According to BEEF-vdW, Pb2CaNAs in P4/mmm has a formation energy of -0.06 eV per atom. At the r2SCAN meta-GGA level, IrCo₆Ti₅ in Cmmm shows a formation energy of -0.29 eV per atom.